{"formula": "Co₂MnSe₆", "sg": "C2/m, #12", "case": "2D sheet, 1-layer slab", "xc": "HSE06", "magnetic moment [μ_B/atom]": 0.30}
{"formula": "InCr₂Cl₆(112̄0) slab", "sg": "P3̄1m, #162", "case": "t_film = 9.3 Å", "xc": "HSE06", "magnetic moment [μ_B/atom]": 0.78}
{"formula": "CrLaF₆(0 0 1) slab", "sg": "Fm3̄m, #225", "case": "t_film = 4.2 Å", "xc": "PBEsol", "magnetic moment [μ_B/atom]": 0.38}
{"formula": "NpAsTe", "sg": "P4/nmm, #129", "xc": "PBEsol", "magnetic moment [μ_B/atom]": 1.19}
{"formula": "Sn₄MnTe₂Se₃", "sg": "Cm, #8", "xc": "OFR2", "magnetic moment [μ_B/atom]": 0.50}
{"formula": "TiMn₂S₄", "sg": "C2/m, #12", "xc": "r2SCAN", "magnetic moment [μ_B/atom]": 1.10}
{"formula": "Ni₂Co(0 0 1) slab", "sg": "Immm, #71", "case": "t_film = 14.7 Å", "xc": "HISS", "remark": "doubtful: the cells may be in different spin or electronic states, so their differences needn't come from the stated change", "magnetic moment [μ_B/atom]": 1.19}
{"formula": "NiCdF₄", "case": "(010)-oriented slab, ~10 Å thick ({110} of the parent tetragonal lattice), outermost F replaced by Br", "xc": "PBEsol", "magnetic moment [μ_B/atom]": 0.32}
{"formula": "CoIrSrO₆(112̄0) slab", "sg": "P312, #149", "case": "t_film = 10.1 Å", "xc": "LDA", "magnetic moment [μ_B/atom]": 0.11}
{"formula": "MnTeMoO6", "sg": "P21212", "xc": "HSE03", "remark": "not the ground state", "magnetic moment [μ_B/atom]": 0.56}
{"formula": "CoSc(1 1 0) slab", "sg": "Pm3̄m, #221", "case": "t_film = 13.0 Å", "xc": "HSE06", "magnetic moment [μ_B/atom]": 0.28}
{"formula": "CoSrTeO₅(0 1 0) slab", "sg": "C2/c, #15", "case": "t_film = 9.4 Å", "xc": "r2SCAN", "magnetic moment [μ_B/atom]": 0.38}
{"formula": "CoAg₂Ba₂O₂Se₂(1 0 0) slab", "sg": "I4/mmm, #139", "case": "t_film = 8.1 Å", "xc": "HSE06", "remark": "doubtful: the cells may be in different spin or electronic states, so their differences needn't come from the stated change", "magnetic moment [μ_B/atom]": 0.22}
{"formula": "DyPd2In", "sg": "Fm-3m", "xc": "r2SCAN", "magnetic moment [μ_B/atom]": 1.23}
{"formula": "Ti2VSe6", "sg": "C2/m", "case": "sheet, 2 layers", "xc": "mBEEF", "magnetic moment [μ_B/atom]": 0.16}
{"formula": "AlCuFe", "sg": "P4/nmm, #129", "xc": "r2SCAN+SOC", "magnetic moment [μ_B/atom]": 0.78}
{"formula": "CoRbKF₆", "sg": "F4̄3m, #216", "xc": "HSE06", "remark": "doubtful: the run may have ended in a false, metastable or unconverged electronic or spin state", "magnetic moment [μ_B/atom]": 0.11}
{"formula": "VInMgCl₆(112̄0) slab", "sg": "P312, #149", "case": "t_film = 12.6 Å", "xc": "PBEsol", "magnetic moment [μ_B/atom]": 0.22}
{"formula": "Pb₅Co₂Gd₂Si", "sg": "Amm2, #38", "xc": "PBEsol", "magnetic moment [μ_B/atom]": 1.38}
{"formula": "CrP4", "sg": "C2/c", "case": "(001) surface, 10.6 Å film", "xc": "PBEsol", "magnetic moment [μ_B/atom]": 0.11}
{"formula": "Al₃Fe₄Si", "sg": "P4/mmm, #123", "xc": "TM", "magnetic moment [μ_B/atom]": 0.21}
{"formula": "RbKMnF6", "sg": "F-43m", "case": "(110) surface, 5.9 Å film", "xc": "r2SCAN", "magnetic moment [μ_B/atom]": 0.33}
{"formula": "RuCoCu2", "sg": "P4/mmm", "case": "(110) surface, 7.1 Å film", "xc": "HSE06", "magnetic moment [μ_B/atom]": 1.01}
{"formula": "SnVSSe₃", "sg": "Pm, #6", "case": "2D sheet, 2 layers thick", "xc": "rev-vdW-DF2", "magnetic moment [μ_B/atom]": 0.15}
{"formula": "In₃Co₃Ni₄", "sg": "P2/m, #10", "xc": "r2SCAN", "magnetic moment [μ_B/atom]": 0.69}
{"formula": "GaRhVTi(1 1 0) slab", "sg": "F4̄3m, #216", "case": "t_film = 6.5 Å", "xc": "HSE06", "magnetic moment [μ_B/atom]": 0.75}
{"formula": "Ca3FeN3", "sg": "Cmcm", "case": "(001) surface, 5.0 Å film", "xc": "PBEsol+SOC", "magnetic moment [μ_B/atom]": 0.42}
{"formula": "NbTi₂CrN₄", "sg": "P2/m, #10", "xc": "HSE06", "magnetic moment [μ_B/atom]": 0.27}
{"formula": "Os₂ErSi₂(1 0 0) slab", "sg": "I4/mmm, #139", "case": "t_film = 6.2 Å", "xc": "PBEsol", "magnetic moment [μ_B/atom]": 0.50}
{"formula": "Ga₈Au₄Re₃Mn", "sg": "Fmm2, #42", "xc": "PBEsol", "magnetic moment [μ_B/atom]": 0.21}
{"formula": "FeCo2B", "sg": "Pnma", "case": "(010) surface, 13.0 Å film", "xc": "r2SCAN", "magnetic moment [μ_B/atom]": 1.43}
{"formula": "V₂Nb₄C₃", "case": "(101̄0)-oriented slab, ~9 Å slab cut parallel to {11-20} of the hexagonal parent structure, with W occupying the outermost Nb sites", "xc": "HSE06", "magnetic moment [μ_B/atom]": 0.20}